Calculated properties

β-phase Si₃N₄ (101̄0) surface with areal densities of 4.5 NH₂/nm² and 4.5 NH/nm², band of the Si-N stretch of NH2 bonded to Si (mixed with the motion of the slab's own bonds; one mode per cell) at the reacting site after the step N-H* + SiMe3(NMe2) → N-SiMe3* + HNMe2, in-plane cell area of 1.3 nm²
functional: GGA-PBEsol
remark: not checked against measurements; the product may have lower forms
absolute IR intensity A per cell (E-field perpendicular to the surface): 0.4 km/mol

hydroxylated monoclinic HfO₂ (001) facet with 7.6 μ-OH groups per nm², Cl atom (bonded to B; accepting an H bond from O; one of 2 alike) of intact adsorbed BCl3, surface concentration Γ = 0.95 nm⁻²
functional: HSE06 ΔSCF on r2SCAN+rVV10 geometries
remark: not checked against measurements
Cl 2p3/2 core-electron binding energy shift (ΔCEBE) relative to Cl bound to B in an isolated BCl₃ molecule: -2.59 eV

one Rh atom filling a single Al vacancy in the top atomic layer of the Al-terminated (110) facet of Al₃Ti
functional: BEEF-vdW on rescaled rev-vdW-DF2 geometries
remark: the same calculation in rev-vdW-DF2 missed its lab check on pure metals
formation energy of substitutional Rh on the Al site (referenced to the elemental solids): -0.27 eV
E_segr from a like site at 5.4 Å depth to this site (negative if exothermic): -0.01 eV

alpha-quartz silicon dioxide, C_{O}–P_{Si}, net spin moment: 1 μB for charge 0, 0 μB for charge -1
functional: HSE
(0/−) level relative to the valence band maximum: 5.06 eV
(0/−) level's depth below the conduction band minimum: 2.76 eV

NiCp(NO) adsorbed on Si-terminated NiSi2(111) precovered with 15.6 Si per nm², in-plane cell area 1.15 nm²
functional: rev-vdW-DF2
remark: the surface itself rearranges
net Bader charge of the adsorbate: -1.83 e
adsorption-induced work function shift Δφ: -0.38 eV
highest harmonic vibrational frequency of the adsorbate: 3159 cm⁻¹

TiAl (P4/mmm), free-standing 0.93 nm diameter [110] nanowire, indices of the four-atom cell, 12 atoms per repeat, as Al6Ti6, 300 K, current along the wire, by projection on atomic spheres
functional: r²SCAN
remark: a lower magnetic state may have been missed; magnetic here, unlike the bulk, perhaps spuriously
fraction of the ballistic conductance carried by undercoordinated atoms: 85.0 %

heterobilayer of SnSSe atop SnSe₂ obtained from AbC CbA stacking by shifting the upper layer 7/12 of the cell's long diagonal, Se-Sn-S from the bottom, sites lettered from the bottom, anions upper-case, strained to a shared lattice, AbC AcB at 1/3
functional: r2SCAN+rVV10
remark: not checked against measurements
energy measured from that of the AbC AcB stacking sequence: 14.03 meV per unit cell
d_int (distance between the layers' facing atomic planes): 3.233 Å
potential step (top vacuum minus bottom vacuum): -306.4 mV

Ti₃SiC₂ (titanium silicocarbide) (No. 194), Nb_{Si} defect
functional: PBEsol on r2SCAN geometries
remark: not checked against measurements
dissolution energy of Nb with elemental bulk Nb and Si as reference states: 1.85 eV

amorphous In-Zn oxide (In:Zn = 1:2), Zn atom (bonded to 4 O; 2.66 Å from the defect) at an O vacancy holding two H (charge 0; as two H on metals; the missing O was bonded to 1 In and 3 Zn; nearest metals Zn at 1.9 Å, Zn at 2.0 Å, In at 2.1 Å, Zn at 2.7 Å and Zn at 2.9 Å)
functional: r²SCAN
remark: not checked against measurements; a learned potential made the glass; with the core hole its sign may differ
Zn 1s BE shift (initial state only) vs. mean Zn BE of the defect-free film: 1.17 eV
initial-state Zn 1s core-level shift (CLS) from the same atom's binding energy in the pristine structure: 0.68 eV

beta-gallium(III) oxide (No. 12), In_{Ga}–V_{O}, charge +1, spin 1/2, on the Ga site with 4 O at a mean 1.84 Å and the O site with 3 Ga at a mean 1.91 Å, about Cs symmetry, nucleus: O with 3 Ga at 1.84 to 1.97 Å, 3.05 Å from the atom with the most spin, mean of 2 alike
functional: HSE
remark: this charge is never the stable one
Fermi contact hyperfine coupling a_iso of ¹⁷O: -16.4 MHz
¹⁷O anisotropic hfi parameter (A∥ − a)/2: -3.46 MHz
nuclear quadrupole coupling constant of ¹⁷O: 4.23 MHz
asymmetry of the EFG tensor: 0.55
integrated spin magnetization in the atom's Voronoi volume: 0.029 electrons
l = 0 projected spin population in the atom's PAW sphere: 0.002 electrons

amorphous Si2N2O with 1.7 NH2, 3.4 OH and 3.4 NH per nm², etch step (*NH)(*O)Si(OH)2 + H2O(g) → (*O)Si(OH)3 + *NH2 (H2O breaking the Si-N back bond; once the site has reacted with 1 H2O), at the Si that starts bonded to O at 1.62, O at 1.63, O at 1.66 and N at 1.71 Å, whose 1.71 Å bond breaks, 1.18 nm² cell
functional: transition-state theory on r2SCAN+rVV10
remark: this method missed its lab check on barriers; its edge-sharing tetrahedra may be unusually reactive; one patch of a glass that a learned potential made; one site of one small amorphous model; the surface is metastable, as it has a lower form
log10 of the rate of passage through the TS in s⁻¹ per free site from the gas-phase reactant at 1 Torr and 250 °C: -10.9
log10 of the rate of passage through the TS in s⁻¹ per free site from the gas-phase reactant at 1 Torr and 600 °C: -5.7
log10 of the rate constant in s⁻¹ for passage from the adsorbed state through the TS at 25 °C: -21.8
log10 of the rate constant in s⁻¹ for passage from the adsorbed state through the TS at 250 °C: -7.2
log10 of the rate constant in s⁻¹ for passage from the adsorbed state through the TS at 600 °C: 0.5

bare Si0.5Ge0.5(100), with buckled dimers (p(2×2)), C atom (bonded to 3 H and Si; one of 3 alike) of intact adsorbed SiHMe3, coverage 0.82 per nm²
functional: PBEsol ΔSCF on r2SCAN+rVV10 geometries
remark: its lab check passed, but had no case like this; one random arrangement of the alloy
C 1s core-level binding energy (CLBE, from the surface's pre-adsorption vacuum level, aligned to one measured peak): 289.41 eV

zinc-blende gallium(III) phosphide (No. 216), Mg_{Ga}–V_{P}, charge -1, spin 1/2, about Cs symmetry, nucleus: Ga with 3 P at 2.38 to 2.46 Å, 3.62 Å from the atom with the most spin, mean of 2 alike
functional: r2SCAN on HSE06 geometries
remark: the isotropic part lacks core polarization; in a test radical the isotropic part was over 25% off the all-electron value
⁶⁹Ga isotropic hyperfine coupling: 358 MHz
axial hyperfine coupling constant b of ⁶⁹Ga (with A∥ = a + 2b): 11.8 MHz

bare Ir(111), ordered monolayer of the thiol C11H25NS (R-SH → RS* + ½ H2, R = 11-aminoundecyl), 3.93 molecules per nm², 1 per cell
functional: r2SCAN+rVV10 on rev-vdW-DF2 geometries
remark: not checked against measurements; a thicker slab probably binds a little more strongly
average reaction energy per adsorbate (uncoated surface and gas as reference, negative = favourable): -2.92 eV

the third transition state in the aqueous cleavage of the Nb-N bond of NbO(OH)2-NHNbO(OH)2 (a cluster model of the oxidised surface of a nitride of Nb) by H3PO4, 3 further explicit waters, etchant at 1 mol/L, a path on which the metal first binds the new group; at this point: Nb-N breaks
functional: B3LYP-D4/C-PCM
niobium–nitrogen separation along the bond to the leaving group: 2.996 Å
abs(ν_imag): 46 cm⁻¹

wet H₃PO₄ etch of the Si-O bond in SiH(CH₃)₂-OSiH₃, a cluster representing a silylated oxide or low-k film, explicit solvation by 3 extra waters, 1 molar etchant, direct channel, not via an adduct
functional: ωB97M-V/SMD//B3LYP-D4
remark: this method missed its lab check; the change with temperature is unreliable
Gibbs free energy of activation ΔG‡ at 80 °C for the greatest climb from the reactants or any previously reached minimum: 98.9 kJ/mol
log10 of the Eyring rate constant per bond (s⁻¹) at 80 °C and 1 M etchant: -1.8
Gibbs free energy of activation ΔG‡ at 160 °C for the greatest climb from the reactants or any previously reached minimum: 113.7 kJ/mol
log10 of the Eyring rate constant per bond (s⁻¹) at 160 °C and 1 M etchant: -0.8

Al(N(CH3)2) adsorbed on Al/Rh-terminated RhAl(110) precovered with 11.9 Al per nm², in-plane cell area 1.01 nm²
functional: rev-vdW-DF2
remark: this method missed its lab check on clean surfaces
ΔE_form (ref. Al(s), CH₄(g), NH₃(g), H₂(g)): 0.61 eV
shift in adsorption energy vs. the clean surface (positive if weaker): 0.66 eV

c-silicon, Sn_{Si}–Zn_{Si}, net spin moment: 0 μB for charge 0, 1 μB for charge -1
functional: HISS
remark: such values missed their lab check
reorganisation energy λ for q = 0, starting at the q = -1 equilibrium geometry: 0.13 eV
mean number of phonons emitted (Huang–Rhys factor) on relaxing in charge state 0 from the charge -1 geometry: 6.1
effective mode energy in charge state 0, one-dimensional 0/-1 configuration coordinate: 21 meV
reorganisation energy λ for q = -1, starting at the q = 0 equilibrium geometry: 0.14 eV
mean number of phonons emitted (Huang–Rhys factor) on relaxing in charge state -1 from the charge 0 geometry: 6.1
effective mode energy in charge state -1, one-dimensional 0/-1 configuration coordinate: 23 meV

gaseous GaMe2Et, name: ethyldimethylgallium
functional: binary-encounter-Bethe (BEB) theory on G0W0 levels//ωB97X-D3(BJ)
remark: this method missed its lab check
peak total electron-impact ionisation cross-section: 16.1 Å²

reaction Co(Me-amd)2(g) + 7 CH3CH2OH(g) → Co(s) + 7 CH3CHO(g) + 2 N2(g) + 8 CH4(g), Me-amd: N,N'-dimethylacetamidinate
functional: ωB97M-V with measured sublimation enthalpies
remark: this method missed its lab check
ΔH_rxn(298 K): -2.46 eV

amorphous Ga-Zn-O with Ga:Zn = 2:1, Ga atom (bonded to 5 O at 1.89 to 2.07 Å), defect-free quenched configuration #5
functional: r²SCAN
remark: such values missed their lab check; a learned potential made the glass
C_Q(⁷¹Ga): 9.0 MHz
asymmetry η_Q of the quadrupole coupling tensor: 0.34

the reaction Zn(C2H5)2F* → Zn(C2H5)2* + F* on W(110)
functional: harmonic transition-state theory on rev-vdW-DF2
remark: this method missed its lab check on barriers; an adsorbate has partly split; further bonds break past the saddle
log10(k_1/s⁻¹), forward step, T = 200 °C: 12.5
log10(k_1/s⁻¹), forward step, T = 300 °C: 12.6
log10(k_1/s⁻¹), forward step, T = 400 °C: 12.7

ligand-exchange channel of the gas-phase Ir(CH₂CHCH₂)(CO)₃ + SiH₃N(CH₃)₂ reaction leading to Ir(N(CH₃)₂)(CO)₃ + SiH₃CH₂CHCH₂
functional: PBE0-D3(BJ)//ωB97X-D3(BJ)
remark: not checked against measurements; a far lower saddle may exist
ΔH‡ (298 K, singlet path, vs. separated reactants): 109.1 kJ/mol

Zn₂SiO₄ glass, reaction Zn-O + HF → Zn-F + H-O of one molecule with one Zn-O bond, at one typical 2.09 Å bond of the attacked ZnO4 unit, leaving-group O attached to 1 Si and 3 Zn, its other bonds at 89°, 104° and 121° to this one
functional: r2SCAN+rVV10
remark: this method missed its lab check on reaction energies; a learned potential made the glass; other bonds change too; the search is unsure in glasses with a metal; the molecule falls apart with no barrier
ΔG of reaction at 25 °C, 1 bar per gas: 0.81 eV
ΔG of reaction at 400 °C, 1 bar per gas: 1.40 eV
ΔG of reaction at 900 °C, 1 bar per gas: 2.16 eV